| formula | space group | case | functional | mean atomic volume [Å³/atom] |
|---|---|---|---|---|
| TaNb3N4 | R-3m | at 2.5 GPa | DFT (r2SCAN) | 10.6 |